Calculated properties

[B2GP-PLYP-D3(BJ)//ωB97X-D3(BJ)] dissociative electron ionisation of an isolated SiOCl molecule into SiCl⁺, atomic oxygen and 2 outgoing electrons (remark: not checked against measurements): thermochemical threshold energy at 0 K = 12.87 eV
[r2SCAN ΔSCF on r2SCAN+rVV10 geometries] Mo(110), with half a layer of O in threefold hollows (2×1), C atom (bonded to H, C and N; one of 2 alike) of intact adsorbed 1,3-dimethylimidazol-2-ylidene, coverage 0.89 per nm² (remark: not checked against measurements): core-level C 1s binding-energy shift (relative to C bonded to H, C and N in gaseous IMe, after adding the adsorbate-free surface's work function) = 0.03 eV, initial-state part of the C 1s shift (relative to C bonded to H, C and N in gaseous IMe, after adding the adsorbate-free surface's work function) = 2.02 eV, final-state (screening) part of the C 1s shift (relative to C bonded to H, C and N in gaseous IMe, after adding the adsorbate-free surface's work function) = -1.99 eV
[HSE06 (relaxed in HSE06) + transition-state theory with r2SCAN prefactors] oxygen vacancy (V_O) in amorphous indium gallium zinc oxide with In:Ga:Zn = 4:1:1, mean of the samples (remark: a learned potential made the glass; not checked against measurements): log10 of the defect's diffusivity in cm²/s (charge +2, at 100 °C) = -19.3, log10 of the defect's diffusivity in cm²/s (charge +2, at 200 °C) = -15.4, log10 of the defect's diffusivity in cm²/s (charge +2, at 300 °C) = -13.0, log10 of the defect's diffusivity in cm²/s (charge +2, at 400 °C) = -11.3
[r2SCAN molecular dynamics] aluminium nitride (P63mc, no. 186), knocked-on aluminum atom, B4 (wurtzite) structure, knock-on atom with 4 bonds to N, 192-atom box at 0 K, knock-on direction [-0.51 0.89 -0.38 -1], 42° from aiming at a first neighbour, N atom at forward distance 4.3 Å and lateral offset 0.5 Å: greatest kinetic energy of any other atom (after a recoil of 35.7 eV) = 4.2 eV, greatest kinetic energy of any other atom (after a recoil of 42.8 eV) = 4.9 eV, greatest kinetic energy of any other atom (after a recoil of 46.9 eV) = 5.3 eV, greatest kinetic energy of any other atom (after a recoil of 51.4 eV) = 5.6 eV
[transition-state theory on ωB97M(2)//PBE0-D3(BJ)] gas-phase reaction Y(OEt)3 → YH(OEt)2 + MeCHO (remark: not checked against measurements; the saddle lies below the separated products): log10 of the high-pressure rate constant in s⁻¹ (200 °C) = -7.8, log10 of the high-pressure rate constant in s⁻¹ (300 °C) = -3.1, log10 of the high-pressure rate constant in s⁻¹ (400 °C) = 0.3
[r2SCAN molecular dynamics] bare Si(100), with buckled dimers (p(2×2)), one impact of a neutral 5 eV Cl atom, incident along the normal, aimed at a point 0.1 Å from the highest Si atom, on a line that passes 0.10 Å from Si at the top and 1.82 Å from Si 1.4 Å below the top, slab at 0 K, depths below the host's highest atom, negative above it (remark: one trajectory, not a mean): gain in potential energy (at 109.2 fs) = 1.82 eV, gain in potential energy (at 148.2 fs) = 2.59 eV, gain in potential energy (at 205 fs) = 0.44 eV, gain in potential energy (at 245.8 fs) = -0.19 eV, gain in potential energy (at 269.8 fs) = -0.53 eV, gain in potential energy (at 329.8 fs) = 0.07 eV
[hybrid DFT (HSE06)] zinc-blende boron monophosphide, As(B), using elemental reference phases for the atomic chemical potentials (remark: not checked against measurements): formation energy with Fermi level in mid gap = 4.36 eV, most stable charge with Fermi level in mid gap = 2 e, formation energy with Fermi level at valence band top (charge +2) = 2.40 eV, formation energy with Fermi level at valence band top (charge +1) = 3.40 eV, formation energy with Fermi level at valence band top (charge 0) = 4.87 eV
[TASK on r2SCAN geometries] gallium monoarsenide (F-43m, no. 216), (110) antiphase boundary, faults at 30 Å intervals, with lateral offset from the ideal structure, compressive in-plane strain of 2% along both axes (remark: not checked against measurements): computed band gap narrowing = 0.505 eV, valence band edge relative to the perfect crystal's = 0.195 eV, conduction band edge relative to the perfect crystal's = -0.309 eV